Calculated properties

CaFeSi2 (P21/m) | r²SCAN | per-atom electron population of the occupied Fe(3d) states: 7.0 | centre of gravity of the occupied Fe 3d states with respect to the Fermi energy: -2.30 eV | per-atom electron population of the occupied Si(3p) states: 3.3 | centre of gravity of the occupied Si 3p states with respect to the Fermi energy: -3.41 eV
SrLa3Fe4O12 (Pm) | r2SCAN+U | per-atom electron population of the occupied La(5d) states: 1.1 | centre of gravity of the occupied La 5d states with respect to the Fermi energy: -3.33 eV | per-atom electron population of the occupied La(4f) states: 0.2 | centre of gravity of the occupied La 4f states with respect to the Fermi energy: -2.44 eV | per-atom electron population of the occupied Fe(3d) states: 5.6 | centre of gravity of the occupied Fe 3d states with respect to the Fermi energy: -5.96 eV
YRu2RhGa4 (R-3m) | r²SCAN | per-atom electron population of the occupied Ga(4s) states: 1.0 | centre of gravity of the occupied Ga 4s states with respect to the Fermi energy: -7.13 eV | per-atom electron population of the occupied Ga(4p) states: 2.0 | centre of gravity of the occupied Ga 4p states with respect to the Fermi energy: -3.58 eV
yttrium orthoferrite (P6₃cm, no. 185) | r2SCAN+U | per-atom electron population of the occupied Y(4d) states: 1.2 | occupied Y 4d band center relative to the valence band maximum: -3.01 eV | per-atom electron population of the occupied Fe(3d) states: 5.7 | occupied Fe 3d band center relative to the valence band maximum: -5.87 eV | per-atom electron population of the occupied O(2p) states: 5.1 | occupied O 2p band center relative to the valence band maximum: -2.56 eV
LaCoGa₃ (I4mm, no. 107) | r²SCAN | per-atom electron population of the occupied La(5d) states: 2.2 | centre of gravity of the occupied La 5d states with respect to the Fermi energy: -2.36 eV | per-atom electron population of the occupied La(4f) states: 0.2 | centre of gravity of the occupied La 4f states with respect to the Fermi energy: -1.43 eV | per-atom electron population of the occupied Co(3d) states: 7.8 | centre of gravity of the occupied Co 3d states with respect to the Fermi energy: -1.79 eV
CsRbRe2O8 (R-3m) | r²SCAN | per-atom electron population of the occupied Cs(5p) states: 6.0 | occupied Cs 5p band center relative to the valence band maximum: -5.15 eV | per-atom electron population of the occupied Rb(4p) states: 6.0 | occupied Rb 4p band center relative to the valence band maximum: -7.46 eV | per-atom electron population of the occupied Re(5d) states: 3.9 | occupied Re 5d band center relative to the valence band maximum: -3.70 eV
Li3EuMnN3 (R-3) | r²SCAN | per-atom electron population of the occupied Eu(5d) states: 1.2 | occupied Eu 5d band center relative to the valence band maximum: -3.78 eV | per-atom electron population of the occupied Eu(4f) states: 6.8 | occupied Eu 4f band center relative to the valence band maximum: -0.31 eV | per-atom electron population of the occupied Mn(3d) states: 5.3 | occupied Mn 3d band center relative to the valence band maximum: -3.97 eV
CaLaS₂ (P4/mmm, no. 123) | r²SCAN | per-atom electron population of the occupied La(5d) states: 2.2 | per-atom electron population of the occupied La(4f) states: 0.2 | centre of gravity of the occupied La 4f states with respect to the Fermi energy: -3.15 eV | per-atom electron population of the occupied S(3p) states: 4.9 | centre of gravity of the occupied S 3p states with respect to the Fermi energy: -4.66 eV
BaCu₄As₂ (Cmmm, no. 65) | r²SCAN | per-atom electron population of the occupied As(4p) states: 4.4 | centre of gravity of the occupied As 4p states with respect to the Fermi energy: -3.29 eV
Y₄CuO₇ (C2/m, no. 12) | r²SCAN | per-atom electron population of the occupied Y(4d) states: 1.2 | occupied Y 4d band center relative to the valence band maximum: -3.30 eV | per-atom electron population of the occupied Cu(3d) states: 9.2 | occupied Cu 3d band center relative to the valence band maximum: -2.89 eV | per-atom electron population of the occupied O(2p) states: 5.0 | occupied O 2p band center relative to the valence band maximum: -2.77 eV
Ni3P-type Ta₃Ge | r²SCAN | per-atom electron population of the occupied Ta(5d) states: 4.0 | centre of gravity of the occupied Ta 5d states with respect to the Fermi energy: -2.24 eV | per-atom electron population of the occupied Ge(4s) states: 1.3 | centre of gravity of the occupied Ge 4s states with respect to the Fermi energy: -9.94 eV | per-atom electron population of the occupied Ge(4p) states: 3.1 | centre of gravity of the occupied Ge 4p states with respect to the Fermi energy: -3.98 eV
LaRh₂GeP (P4/nmm, no. 129) | r²SCAN | per-atom electron population of the occupied Ge(4s) states: 1.3 | centre of gravity of the occupied Ge 4s states with respect to the Fermi energy: -9.11 eV | per-atom electron population of the occupied Ge(4p) states: 2.7 | centre of gravity of the occupied Ge 4p states with respect to the Fermi energy: -3.55 eV | per-atom electron population of the occupied P(3p) states: 3.5 | centre of gravity of the occupied P 3p states with respect to the Fermi energy: -4.62 eV
YSe₃ (Cmcm, no. 63) | r2SCAN+rVV10 | per-atom electron population of the occupied Y(4d) states: 1.9 | per-atom electron population of the occupied Se(4p) states: 4.3 | centre of gravity of the occupied Se 4p states with respect to the Fermi energy: -2.88 eV
LaCoCuGa₂ (P4/nmm, no. 129) | r²SCAN | per-atom electron population of the occupied La(5d) states: 2.3 | centre of gravity of the occupied La 5d states with respect to the Fermi energy: -2.46 eV | per-atom electron population of the occupied La(4f) states: 0.2 | centre of gravity of the occupied La 4f states with respect to the Fermi energy: -1.71 eV | per-atom electron population of the occupied Co(3d) states: 7.9 | centre of gravity of the occupied Co 3d states with respect to the Fermi energy: -1.84 eV
Hf3CN2 (P-3m1) | r²SCAN | per-atom electron population of the occupied Hf(5d) states: 2.5 | centre of gravity of the occupied Hf 5d states with respect to the Fermi energy: -4.64 eV | per-atom electron population of the occupied C(2p) states: 3.4 | centre of gravity of the occupied C 2p states with respect to the Fermi energy: -3.95 eV | per-atom electron population of the occupied N(2p) states: 4.2 | centre of gravity of the occupied N 2p states with respect to the Fermi energy: -5.67 eV
Y₂IrGe₆ (Cmce, no. 64) | r²SCAN | per-atom electron population of the occupied Y(4d) states: 2.1 | centre of gravity of the occupied Y 4d states with respect to the Fermi energy: -2.90 eV | per-atom electron population of the occupied Ir(5d) states: 8.1 | centre of gravity of the occupied Ir 5d states with respect to the Fermi energy: -3.23 eV | per-atom electron population of the occupied Ge(4s) states: 1.4 | centre of gravity of the occupied Ge 4s states with respect to the Fermi energy: -8.87 eV